First-principles data

## YPd4Ge12 (Im-3)
r2SCAN meta-GGA results
wavelength (dip in reflectance): 620 nm
reflectance (dip in reflectance): 56 %

## TaCoRhPd (Pmmm)
r2SCAN meta-GGA results
elastic constant (C44): 139 GPa
elastic constant (C55): 184 GPa
elastic constant (C66): 147 GPa

## Li(O2)4 (R-3m)
r2SCAN+rVV10 results
elastic constant (C11): 39.6 GPa
elastic constant (C12): 14.2 GPa
elastic constant (C13): 10.5 GPa
elastic constant (C33): 61.4 GPa
elastic constant (C44): 12.4 GPa
elastic constant (C14): 0.5 GPa

## NiCo2F6 (P42/mnm)
r2SCAN+U results
gap slope with pressure: -13.9 meV/GPa
theoretical gap slope with log volume: 1.64 eV
theoretical least direct gap slope with log volume: 1.53 eV
log moment slope with log volume: 0.06
hydrostatic bulk modulus: 118 GPa